Relaxed structures from a DFT study of these cases:
- the reaction Y* + PMe3(g) → Y(PMe3)* at a top Y atom (originally bonded to 3 O and 3 F) on fluorinated bixbyite Y2O3(111), with 3.1 F per nm²
- the reaction Y(PMe3)* + 3 F* → Y vacancy + YF3(PMe3)(g) at a top Y atom (originally bonded to 3 O and 3 F) on fluorinated bixbyite Y2O3(111), with 3.1 F per nm²
- the reaction Y* + 3 F* → Y vacancy + YF3(g) at a top Y atom (originally bonded to 3 O and 3 F) on fluorinated bixbyite Y2O3(111), with 3.1 F per nm²
- the reaction Y* + 3 F* + PMe3(g) → Y vacancy + YF3(PMe3)(g) at a top Y atom (originally bonded to 3 O and 3 F) on fluorinated bixbyite Y2O3(111), with 3.1 F per nm²
- a top Y atom (originally bonded to 3 O and 3 F) carrying 1 PMe3 on fluorinated bixbyite Y2O3(111), with 3.1 F per nm²

They can include metastable forms and reference structures, such as a clean host or a free molecule. Learned potentials proposed many of the starting structures, and made any amorphous part.

A slab (C3F12H9O66PY48), relaxed in r2SCAN+rVV10 with the first 43 atoms held:
139
Lattice="14.9658 0 0 -7.4829 12.9608 0 0 0 27.5" pbc="T T F"
F 4.047 0.017 6.001
F 12.923 3.493 6
F 5.474 9.456 6.006
F 0.049 6.609 6.212
F -1.782 9.61 6.212
F 1.732 9.696 6.212
O 3.622 6.319 6.573
O -3.82 6.661 6.574
O 0.197 12.935 6.573
O 10.936 0.109 6.799
O 9.258 3.16 6.781
O 2.113 3.43 6.799
O 5.593 3.358 6.781
O 7.597 6.435 6.781
O 9.4 9.412 6.8
Y -1.973 5.538 7.064
Y 3.67 8.479 7.064
Y -1.698 11.896 7.064
Y 3.773 2.04 7.223
Y 7.346 2.067 7.154
Y 11.31 2.242 7.223
Y 9.499 5.325 7.154
Y 5.602 5.561 7.154
Y 7.366 8.671 7.223
Y 0 8.637 7.348
Y 1.765 5.469 7.401
Y -3.626 8.694 7.401
Y 1.86 11.75 7.401
Y 0.272 2.369 7.498
Y -5.563 11.536 7.499
Y 5.291 12.004 7.497
O 1.866 0.789 7.745
O 13.347 1.215 7.743
O 7.237 10.947 7.746
O 5.519 0.789 8.097
O 11.52 4.381 8.097
O -0.263 4.499 8.07
O 5.409 7.783 8.095
O 3.713 10.479 8.072
O -3.451 10.934 8.072
O -1.658 7.551 8.281
O 1.77 7.746 8.28
O -0.112 10.617 8.281
O 7.581 2.318 9.298
O 5.701 5.233 9.298
O 9.165 5.403 9.298
O 11.047 1.943 9.466
O 3.645 2.418 9.466
O 7.756 8.592 9.466
O 2.038 5.148 9.613
O -4.041 8.618 9.614
O 2.002 12.147 9.615
O 0.249 2.143 9.723
O -5.749 11.669 9.723
O 5.499 12.1 9.722
Y 2.107 0.928 10.116
Y 13.106 1.356 10.115
Y 7.235 10.669 10.116
Y 5.634 1.334 10.186
Y 10.991 4.208 10.186
Y 5.823 7.411 10.185
Y 0.001 4.325 10.294
Y 7.483 4.318 10.347
Y -3.736 10.793 10.294
Y 3.734 10.797 10.295
Y 9.147 1.228 10.451
Y 3.974 4.421 10.45
Y 1.873 7.27 10.504
Y 9.326 7.305 10.45
Y -2.122 7.699 10.504
Y 0.247 10.944 10.505
O -0.248 6.497 10.871
O 1.977 9.494 10.872
O -1.731 9.923 10.872
O 4.028 0.011 10.993
O 12.94 3.479 10.992
O 5.48 9.464 10.992
O 7.209 0.058 11.17
O 11.308 6.21 11.17
O 3.93 6.684 11.169
O 5.793 3.221 11.374
O 9.277 3.403 11.374
O 7.377 6.33 11.373
O 13.211 0.877 12.371
O 1.639 1.076 12.371
O 7.597 11 12.372
O 9.554 0.863 12.538
O 0.283 4.17 12.505
O 3.455 4.25 12.538
O 9.438 7.839 12.538
O -4.012 10.627 12.505
O 3.727 11.118 12.506
O 1.625 7.424 12.841
O -1.865 7.837 12.84
O 0.238 10.652 12.841
Y -0.259 6.268 13.096
Y 2.181 9.598 13.096
Y -1.925 10.046 13.097
Y -1.764 3.174 13.195
Y 5.613 9.843 13.196
Y -3.85 12.897 13.196
Y 3.65 6.39 13.403
Y -3.773 6.6 13.403
Y 0.121 12.923 13.404
Y 7.483 12.958 13.384
Y 11.301 0.151 13.538
Y 1.964 3.094 13.537
Y 9.364 3.066 13.524
Y 5.458 3.314 13.524
Y 7.626 6.573 13.524
Y 9.182 9.709 13.537
O -2.099 5.214 13.816
O 4.014 8.533 13.817
O -1.916 12.166 13.817
O 7.364 2.193 13.893
O 9.381 5.277 13.893
O 5.703 5.483 13.892
O 3.808 1.964 14.071
O 11.358 2.313 14.07
O 7.282 8.677 14.071
F -0.06 2.184 14.392
F 5.618 11.814 14.393
F -5.559 11.916 14.392
F 2.016 5.153 14.617
F -4.018 8.637 14.613
F 2.008 12.124 14.616
P 0.004 0 16.396
H 2.247 0.824 16.812
H 13.134 1.528 16.816
H 7.084 10.608 16.828
H 1.04 2.112 16.94
H -6.164 11.015 16.952
H 5.145 12.799 16.961
C 13.422 0.548 17.202
C 1.254 1.072 17.192
C 7.793 11.348 17.204
H 13.522 0.606 18.288
H 1.25 0.967 18.28
H 7.705 11.411 18.291

A slab (C3F12H9O66PY48), relaxed in r2SCAN+rVV10 with the first 43 atoms held:
139
Lattice="14.9658 0 0 -7.4829 12.9608 0 0 0 27.5" pbc="T T F"
F 4.047 0.017 6.001
F 12.923 3.493 6
F 5.474 9.456 6.006
F 0.049 6.609 6.212
F -1.782 9.61 6.212
F 1.732 9.696 6.212
O 3.622 6.319 6.573
O -3.82 6.661 6.574
O 0.197 12.935 6.573
O 10.936 0.109 6.799
O 9.258 3.16 6.781
O 2.113 3.43 6.799
O 5.593 3.358 6.781
O 7.597 6.435 6.781
O 9.4 9.412 6.8
Y -1.973 5.538 7.064
Y 3.67 8.479 7.064
Y -1.698 11.896 7.064
Y 3.773 2.04 7.223
Y 7.346 2.067 7.154
Y 11.31 2.242 7.223
Y 9.499 5.325 7.154
Y 5.602 5.561 7.154
Y 7.366 8.671 7.223
Y 0 8.637 7.348
Y 1.765 5.469 7.401
Y -3.626 8.694 7.401
Y 1.86 11.75 7.401
Y 0.272 2.369 7.498
Y -5.563 11.536 7.499
Y 5.291 12.004 7.497
O 1.866 0.789 7.745
O 13.347 1.215 7.743
O 7.237 10.947 7.746
O 5.519 0.789 8.097
O 11.52 4.381 8.097
O -0.263 4.499 8.07
O 5.409 7.783 8.095
O 3.713 10.479 8.072
O -3.451 10.934 8.072
O -1.658 7.551 8.281
O 1.77 7.746 8.28
O -0.112 10.617 8.281
O 7.576 2.316 9.305
O 5.703 5.23 9.302
O 9.17 5.42 9.305
O 11.044 1.947 9.471
O 3.652 2.409 9.478
O 7.763 8.587 9.463
O 2.049 5.15 9.612
O -4.027 8.638 9.62
O 1.992 12.15 9.613
O 0.251 2.142 9.717
O -5.731 11.654 9.725
O 5.497 12.098 9.716
Y 2.109 0.932 10.137
Y 13.111 1.354 10.133
Y 7.229 10.663 10.117
Y 5.624 1.327 10.203
Y 10.995 4.211 10.188
Y 5.831 7.409 10.184
Y -3.695 10.819 10.209
Y 0.005 4.323 10.29
Y 3.734 10.798 10.29
Y 7.488 4.322 10.351
Y 9.15 1.231 10.46
Y 3.976 4.423 10.463
Y 1.881 7.281 10.507
Y 9.332 7.326 10.483
Y -2.1 7.695 10.512
Y 0.248 10.943 10.508
O -0.228 6.496 10.867
O 1.971 9.51 10.875
O -1.751 9.936 10.912
O 12.943 3.488 10.986
O 5.468 9.454 10.976
O -3.464 12.932 11.025
O 7.208 0.051 11.18
O 11.314 6.228 11.175
O 3.939 6.688 11.171
O 5.794 3.219 11.384
O 9.28 3.407 11.378
O 7.393 6.342 11.386
O 7.563 10.957 12.339
O 13.21 0.888 12.369
O 1.666 1.171 12.353
F -4.021 10.538 12.422
O 0.286 4.165 12.491
O 3.745 11.124 12.492
O 9.549 0.86 12.553
O 3.467 4.276 12.561
O 9.464 7.894 12.576
O 1.64 7.455 12.827
O -1.813 7.82 12.822
O 0.224 10.63 12.858
Y -0.213 6.246 13.111
Y 2.197 9.629 13.113
Y -1.864 10.008 13.149
Y -1.75 3.156 13.192
Y 5.612 9.863 13.184
Y 3.58 0.026 13.307
Y 3.655 6.42 13.399
Y -3.739 6.624 13.389
Y 0.11 12.922 13.405
Y 11.341 0.16 13.52
Y 1.952 3.125 13.547
Y 9.37 3.071 13.53
Y 5.467 3.346 13.538
Y 7.649 6.599 13.534
Y -7.366 12.923 13.452
Y 9.094 9.796 13.637
O -2.084 5.219 13.801
O 4.017 8.552 13.824
O -1.95 12.119 13.788
O 7.362 2.189 13.899
O 9.403 5.298 13.891
O 5.719 5.51 13.898
O 3.812 2.024 14.135
O 11.357 2.321 14.069
O 7.275 8.699 14.125
O -5.554 11.914 14.237
F -0.039 2.192 14.402
F 5.636 11.815 14.386
F -3.804 8.859 14.469
F 1.904 5.238 14.563
F 2.01 12.035 14.562
P -7.421 12.908 16.432
H 2.32 0.753 16.74
H 7.201 10.528 16.765
H -6.05 10.975 16.817
H 1.131 2.039 17
H 13.229 1.438 17.083
C 7.915 11.263 17.142
H 5.242 12.705 17.138
C 1.357 0.989 17.196
C 13.537 0.434 17.379
H 7.881 11.269 18.234
H 1.422 0.84 18.277
H 13.704 0.415 18.459
